Computed values

bare NiAl(110), ordered monolayer of the thiol C8H18S (R-SH → RS* + ½ H2, R = octyl), 4.33 molecules per nm², 1 per cell by r2SCAN+rVV10 on rev-vdW-DF2 geometries (remark: this kind of calculation missed its lab check; such changes were mostly too negative) → work function difference (coated minus uncoated) -1.42 eV
amorphous Ga-Zn oxide (Ga:Zn = 5:1), Zn atom (bonded to 4 O; 3.45 Å from the defect) at an O vacancy (charge 0; the missing O was bonded to 2 Ga and 1 Zn; nearest metals Ga at 1.3 Å, Zn at 1.8 Å, Ga at 2.4 Å, Ga at 2.9 Å and Zn at 3.5 Å) by HSE06 on r2SCAN geometries (remark: such values missed their lab check; a learned potential made the glass) → ⁶⁷Zn NMR quadrupolar coupling parameter C_Q 10.3 MHz